DFT results

formula  space group  theory  result
monoclinic Zn$_3$V$_2$Si$_4$O$_{14}$  C2/c  r²SCAN+U shifted to the HSE06 gap  onset of direct absorption at 1 per μm 3.26 eV; calculated onset above band gap 0.24 eV; onset of direct absorption at 10 per μm 3.29 eV; direct absorption at 589 nm 0.00 per μm; efficiency of an ideal solar cell 0.5 μm thick by direct absorption 2.4 %
tetragonal Ta$_2$W$_3$  P4/mmm  DFT (r2SCAN)  elastic constant (C11) 426 GPa; elastic constant (C12) 197 GPa; elastic constant (C13) 190 GPa; elastic constant (C33) 434 GPa; elastic constant (C44) 90.5 GPa; elastic constant (C66) 85.6 GPa
Cs2Li2RhO4  Immm  r²SCAN shifted to the HSE06 gap  refractive index at 589 nm (along a) 2.35; refractive index at 589 nm (along b) 1.99; refractive index at 589 nm (along c) 2.42
tetragonal La$_2$Ir$_4$SbAs$_3$  P-4m2  DFT (r2SCAN)  reflectance (450 nm) 42 %; reflectance (550 nm) 45 %; reflectance (633 nm) 49 %; reflectance (650 nm) 49 %